{"formula": "ordered GaP0.2As0.8", "sg": "R3m", "case": "(11-20) facet, thickness t = 8.1 Å", "xc": "PBE", "ionization energy [eV]": 5.03}
{"formula": "hcp copper", "case": "(0001) facet, thickness t = 6.3 Å", "xc": "r2SCAN", "remark": "doubtful", "density of electronic states g(E) within roughly 0.2 eV on either side of the Fermi level [states/eV per atom]": 0.346}